Computed values

| compound | system | method | remark | work function [eV] |
|---|---|---|---|---|
| 1T-TiSSe | 2D sheet, 2 layers | rev-vdW-DF2 | doubtful | 5.65 |